First-principles data

hybrid DFT (HSE06) gives B on Al's site next to interstitial N in wurtzite AlN in P63mc (charge +1, spin 1, about Cs symmetry, nucleus: Al with 4 N at 1.84 to 2.02 Å, 2.02 Å from the atom with the most spin) (remark: the ground state is unsure) a quadrupole coupling constant C<sub>Q</sub>(²⁷Al) of 19.0 MHz, an EFG asymmetry parameter η of 0.21, a net unpaired spin inside the atomic Voronoi polyhedron of 0.021 electrons, a N<sub>s</sub>↑ − N<sub>s</sub>↓ in the atom's PAW sphere of 0.001 electrons, a p contribution to the site's PAW-sphere spin magnetisation of 0.003 electrons and a d contribution to the site's PAW-sphere spin magnetisation of 0.008 electrons.
hybrid DFT (HSE06) predicts that Na<sub>Al</sub> in α-alumina (charge 0, spin 1, about C1 symmetry, nucleus: Al with 6 O at 1.78 to 2.03 Å, 1.96 Å from the atom with the most spin, mean of 2 alike) has a quadrupole coupling constant C<sub>Q</sub>(²⁷Al) of 4.70 MHz, an EFG asymmetry parameter η of 0.86, a net unpaired spin inside the atomic Voronoi polyhedron of -0.007 electrons, a N<sub>s</sub>↑ − N<sub>s</sub>↓ in the atom's PAW sphere of -0.002 electrons, a p contribution to the site's PAW-sphere spin magnetisation of -0.003 electrons and a d contribution to the site's PAW-sphere spin magnetisation of -0.002 electrons.